{"formula": "Ba4Cu4TeSSe4", "sg": "P-1", "xc": "DFT (LDA)", "remark": "doubtful: it includes the strain energy of another functional's geometry", "energy of mixing from Ba2Cu2SSe2 and Ba2Cu2TeSe2 in the C2/m structure [meV/atom]": 22.02}